Compound; Space group; System; experiment; Theory; Remark; Result
V6CN2; P312, no. 149; -; -; r²SCAN; -; "density 6.097 g/cm³; mean distance to the nearest neighbour 1.986 Å; lattice constant a 4.917 Å; lattice constant c 4.496 Å; mean distance from the V site to its 3 nearest neighbours 1.993 Å"
L10 NiFe; P4/mmm, no. 123; [100] axis strained by +3%, remaining dimensions unchanged; unstrained Fe0.5Ni0.5 (alloy, Fm-3m): ordered moment = 2.54 μB (single crystal, for Fe, 300 K, disordered, neutron scattering); HSE06; -; "density of states within about 0.2 eV of the Fermi level 0.276 states/eV per atom; spin polarisation near the Fermi level -20.34 %; largest spin moment on one atom 3.443 μB; uniaxial stress, positive in tension 8.458 GPa"
BaCaPd2O6; Amm2, no. 38; -; -; mBEEF; -; energy of formation -1.65 eV/atom
HfSeH2; R-3m, no. 166; -; -; PET-OMAD-S+D3(BJ) (machine-learned potential); -; volume 11.7 Å³/atom
In2TeSe; R3m; -; -; LDA; -; energy of formation -0.37 eV/atom
ZnHfS3; R-3c; -; -; GGA-PBEsol; -; static permittivity 42.7
B3N2P; Imm2, no. 44; under biaxial strain of +2.4% in the (100) plane; -; HSE06; -; calculated smallest direct gap 1.248 eV
Cs2MoOBr5; I4mm, no. 107; under biaxial strain of +1.5% in the (001) plane; -; PBEsol+SOC; -; "largest spin moment on one atom 0.806 μB; largest orbital moment on one atom, in size 0.022 μB"
SnPbGeTe3; Cc, no. 9; -; -; SevenNet-l3i5 (machine-learned potential); -; "transverse speed of sound in a polycrystal 1.418 km/s; elastic Debye temperature 147.9 K"
Zn4SSe3; I-42m, no. 121; uniaxial strain ε = +2% along [001]; -; r²SCAN; -; volume 22.0 Å³/atom
BaLaZr2O5; P4/mmm; -; -; MS1; -; density of states within about 0.2 eV of the Fermi level 0.198 states/eV per atom
AgGaSn2; P4/mmm, no. 123; -; -; HSE06; without LO-TO splitting; top optical phonon 117 cm-1
Hf3TiC4; I4/mmm, no. 139; -; -; r²SCAN; -; density of states within about 0.2 eV of the Fermi level 0.124 states/eV per atom
Ca3MgO; Pm-3m, no. 221; -; -; r²SCAN; -; phonon-limited resistivity at 300 K 15.8 μΩ cm
Rb2PbCd2Se4; C2/m, no. 12; -; -; GGA-PBEsol; -; energy of formation -0.80 eV/atom
TiP2O6F2; P-3m1, no. 164; under biaxial strain of -1.5% in the (0001) plane; -; DD-RSH-CAM; -; calculated band gap 6.89 eV